Computed values

When PbHg3Te4 (I-42m) is calculated with SCAN+rVV10 (remark: doubtful: the gap is so narrow that the bands may be inverted), the hole mass (harmonic mean over directions) is 0.650 m_e.
When ordered GaTe$_{0.25}$S$_{0.75}$ (C2/m) (P1 order with 50% unlike pairs) is calculated with rev-vdW-DF2, the hole mass (harmonic mean over directions) is 0.313 m_e and the energy relative to the Cm order is -12.08 meV/atom.
When CdLaCsSe$_3$ (Cmcm) is calculated with r2SCAN, the hole mass (harmonic mean over directions) is 0.729 m_e.
When Rb2GeClBr5 (I4mm) is calculated with GLLB-SC (remark: doubtful), the hole mass (harmonic mean over directions) is 1.411 m_e.
When sodium scandium chloride (Na3ScCl6) (R3, No. 146) is calculated with r2SCAN (remark: doubtful), the hole mass (harmonic mean over directions) is 1.895 m_e.
When ordered Mg$_{0.2}$Cd$_{0.4}$Hg$_{0.4}$S (R3m) (at 2 GPa) is calculated with PBEsol, the hole mass (harmonic mean over directions) is 0.195 m_e.
When ZnNa$_2$SiSe$_4$ (I$\bar{4}$) (at 6 GPa) is calculated with AM05, the hole mass (harmonic mean over directions) is 0.451 m_e.
We ran r2SCAN on Cs$_2$HAuBr$_6$ (I4/mmm) (remark: doubtful) and found that its hole mass (harmonic mean over directions) is 1.555 m_e.
We ran r2SCAN on Bi$_2$LaLi$_2$Na (P$\bar{3}$m1) and found that its hole mass (harmonic mean over directions) is 0.274 m_e, its shear modulus (Hill average) is 29.93 GPa, its Young's modulus (Hill average) is 70.73 GPa, its elastic constant C11 is 82.20 GPa and its elastic constant C12 is 15.93 GPa.
We ran r2SCAN+D3(BJ) on C$_4$H$_9$NO$_4$Se (Pc) (at 1.5 GPa) and found that its hole mass (harmonic mean over directions) is 1.785 m_e.
When BaP$_2$O$_6$ (barium metaphosphate) (C2/c) is calculated with PBEsol, the hole mass (harmonic mean over directions) is 2.333 m_e.
We ran mBJ on In3AlP3Sb (Pm) and found that its hole mass (harmonic mean over directions) is 0.225 m_e.
We ran AM05 on ordered K$_2$PtTe$_{1.5}$Se$_{0.5}$ (Cm) (+1.6% biaxial strain in the (100) plane, other dimensions held) and found that its hole mass (harmonic mean over directions) is 1.491 m_e.
When RbBrCl$_2$ (R$\bar{3}$m) (-1% biaxial strain in the (0001) plane) is calculated with PBEsol, the hole mass (harmonic mean over directions) is 1.733 m_e, the energy relative to the unstrained cell is 1.205 meV/atom and the mean in-plane stress, positive in tension is -0.342 GPa.
When BiNaSTe (R3m) is calculated with r2SCAN (remark: doubtful), the hole mass (harmonic mean over directions) is 0.681 m_e.
When WZrAg$_2$O$_6$ (R3) is calculated with PBEsol (remark: doubtful), the hole mass (harmonic mean over directions) is 2.594 m_e.